Simulation summary

When a Ga atom (bonded to 4 O; to 5 O without the defect; 2.67 Å from the defect) at interstitial H (charge +1; as a hydroxyl; nearest metals Ga at 2.3 Å, Ga at 2.4 Å, Ga at 2.7 Å, Ga at 2.7 Å and Ga at 3.0 Å) in amorphous Ga2O3 is calculated with LAK on r2SCAN geometries (remark: such values missed their lab check; a learned potential made the glass), the C_Q (e²qQ/h) of ⁷¹Ga is 23.1 MHz.
When a Ga atom (neighbours O at 1.84, 1.86 and 1.93 Å; H at 1.58 Å; nearest metal In at 2.90 Å; 1.58 Å from the defect) at an O vacancy with one H 6.0 Å away (charge -1; as H on metal; the missing O was bonded to 1 In and 2 Ga; the metals nearest to the vacant site are In at 2.0 Å, Zn at 2.3 Å, Ga at 2.5 Å, Ga at 3.0 Å and In at 3.1 Å) in amorphous mixed oxide of indium, gallium and zinc in the atomic proportions 2:3:1 is calculated with HSE06 on r2SCAN geometries (remark: such values missed their lab check; a learned potential made the glass; it may ionize in a larger cell; metals trap two of the electrons, and in HSE06 such forms are almost never as stable as charge +1; the sign means little, as η is near 1), the C_Q (e²qQ/h) of ⁷¹Ga is -21.2 MHz and the asymmetry ηQ of the quadrupole coupling tensor is 0.92.
When a Ga atom (bonded to 5 O; 2.92 Å from the defect) at interstitial H (charge -1; as a hydroxyl; nearest metals Ga at 2.3 Å, Ga at 2.5 Å, Ga at 2.6 Å, Zn at 2.7 Å and Ga at 2.9 Å) in a-Ga-Zn-O (cation ratio Ga:Zn = 5:1) is calculated with r2SCAN meta-GGA (remark: such values missed their lab check; a learned potential made the glass; metals trap two of the electrons), the C_Q (e²qQ/h) of ⁷¹Ga is -13.3 MHz and the asymmetry ηQ of the quadrupole coupling tensor is 0.81.
When a Ga atom (with a share of the trapped electrons; neighbours O at 1.84, 1.93 and 2.01 Å; nearest metal Zn at 2.39 Å; 1.67 Å from the defect) at an O vacancy with one H 3.5 Å away (charge -1; as H on metal; the missing O was bonded to 1 Ga and 3 Zn; the metals nearest to the vacant site are Zn at 1.5 Å, Ga at 1.7 Å, Zn at 2.0 Å, In at 3.3 Å and Ga at 3.5 Å) in amorphous mixed oxide of indium, gallium and zinc in the atomic proportions 3:2:1 is calculated with LAK on r2SCAN geometries (remark: such values missed their lab check; a learned potential made the glass; metals trap two of the electrons, and in HSE06 such forms are almost never as stable as charge +1), the C_Q (e²qQ/h) of ⁷¹Ga is -31.2 MHz and the asymmetry ηQ of the quadrupole coupling tensor is 0.84.
We ran r2SCAN meta-GGA on a Ga atom (bonded to 5 O at 1.87 to 2.14 Å) in a-In-Ga-O (cation ratio In:Ga = 1:5) (pristine, quenched model 3) (remark: such values missed their lab check; a learned potential made the glass) and found that its C_Q (e²qQ/h) of ⁷¹Ga is -18.9 MHz and its asymmetry ηQ of the quadrupole coupling tensor is 0.64.
When a Ga atom (bonded to 4 O; 3.60 Å from the defect) at an O vacancy holding one H (charge +1; as H on metal; the missing O was bonded to 3 Ga; nearest metals Ga at 1.6 Å, Ga at 2.2 Å, Ga at 2.7 Å, Zn at 3.2 Å and Ga at 3.5 Å) in a-Ga-Zn-O (cation ratio Ga:Zn = 2:1) is calculated with r2SCAN meta-GGA (remark: such values missed their lab check; a learned potential made the glass), the C_Q (e²qQ/h) of ⁷¹Ga is 17.1 MHz and the asymmetry ηQ of the quadrupole coupling tensor is 0.47.
When a Ga atom (bonded to 5 O; 4.00 Å from the defect) at interstitial H (charge -1; as H on metal; nearest metals Zn at 1.6 Å, Ga at 2.1 Å, Ga at 2.4 Å, Zn at 3.0 Å and Zn at 3.1 Å) in a-Ga-Zn-O (cation ratio Ga:Zn = 1:1) is calculated with HSE06 on r2SCAN geometries (remark: such values missed their lab check; a learned potential made the glass; usually not the lowest form at this charge), the C_Q (e²qQ/h) of ⁷¹Ga is -2.2 MHz.
We ran LAK on r2SCAN geometries on a Ga atom (bonded to 4 O; 3.55 Å from the defect) at an O vacancy holding one H (charge -1; as H on metal; the missing O was bonded to 1 Ga and 3 Zn; nearest metals Ga at 1.7 Å, Zn at 1.9 Å, Zn at 2.1 Å, Zn at 2.3 Å and Ga at 3.5 Å) in amorphous Ga-Zn oxide (Ga:Zn = 1:2) (remark: such values missed their lab check; a learned potential made the glass; metals trap two of the electrons, and in HSE06 such forms are almost never as stable as charge +1) and found that its C_Q (e²qQ/h) of ⁷¹Ga is -4.1 MHz.
When a Ga atom (bonded to 4 O at 1.82 to 1.87 Å) in a-In-Ga-O (cation ratio In:Ga = 1:2) (pristine, quenched model 6) is calculated with r2SCAN meta-GGA (remark: such values missed their lab check; a learned potential made the glass), the C_Q (e²qQ/h) of ⁷¹Ga is -19.1 MHz and the asymmetry ηQ of the quadrupole coupling tensor is 0.44.